| Crystal | System | Method | Remark | r_min(P–Cu) measured from the solute [Å] | r_min(P–Al) measured from the solute [Å] | r_min(P–Ti) measured from the solute [Å] | r_min(P–N) measured from the solute [Å] | Voronoi cell volume of the P solute [Å^3] |
|---|---|---|---|---|---|---|---|---|
| P substituting for Al at the coincidence interface of Al-terminated θ-CuAl2(001) with TiN(001) | most stable site, one solute atom per 0.72 nm², matched at 1:4 surface cells, rotated by 0°, TiN strained by 0.3% and 0.3% | r2SCAN | an idealized interface, with no sites tried inside the TiN | 2.45 | 2.49 | 2.85 | 3.07 | 16.1 |